{"formula": "VSe₂I₂(001) slab", "sg": "C2/m", "xc": "r2SCAN meta-GGA", "surface energy per unit area [J/m^2]": 0.02}
{"formula": "CsNdCuTe₃(100) slab", "sg": "Cmcm", "xc": "r2SCAN meta-GGA", "surface energy per unit area [J/m^2]": 0.23}